Computed values

| formula | symmetry | system | theory | remark | result |
|---|---|---|---|---|---|
| BaSrZrNbO$_6$ | F$\bar{4}$3m, #216 | - | r²SCAN | - | energy of formation -3.37 eV/atom |
| ordered AlP$_{0.25}$As$_{0.5}$Sb$_{0.25}$ | P3m1, #156 | keeping the Ga$_4$PAs$_2$Sb lattice | HSE06 | - | calculated smallest direct gap 1.167 eV |
| PtNiCu$_2$Al$_4$ | Pmmm, #47 | - | PBE | - | bulk modulus 154 GPa |
| Ba2ZrTiO6 | Pmm2 | started as Pmm2 | HSE06 | - | calculated smallest direct gap 4.247 eV |
| Rb$_4$GaNbF$_{12}$ | P$\bar{3}$m1, #164 | - | PBEsol | doubtful: the result may have an error that comes from the set-up or the analysis | hole mass (harmonic mean over directions) 6.942 m_e |
| SiWO$_5$ | Pm, #6 | - | PBE | doubtful: it includes the strain energy of another functional's geometry | energy of formation -2.12 eV/atom |
| GeSi2 | P-3m1 | +2% biaxial strain in the (0001) plane | r²SCAN | - | lowest optical phonon at the zone centre (negative if imaginary) 78.08 cm⁻¹ |
| cubic Laves phase LaAl2 | Fd-3m | at 1.5 GPa | PET-OMAD-S (machine-learned potential) | without LO-TO splitting | top optical phonon 321 cm-1 |
| Co$_3$NiSi$_8$ | Cmmm, #65 | - | PW91 | - | density of states within about 0.4 eV of the Fermi level 0.258 states/eV per atom |
| CoAgCu$_3$ | Imm2, #44 | -1.5% [010] uniaxial strain | PBE | - | calculated band gap 0.00 eV |
| ordered Zr$_{0.75}$Ti$_{0.25}$O$_2$ | I$\bar{4}$2m, #121 | ε$_{biax}$ = +2% in the (110) plane, all other strains zero | PBEsol | - | mean distance to the nearest neighbour 1.988 Å; shortest distance from O to its first shell of neighbours 1.851 Å; longest distance from O to its first shell of neighbours 2.254 Å |
| SnAl$_4$ | R$\bar{3}$m, #166 | - | PBE+D3(BJ) | - | calculated band gap 0.00 eV |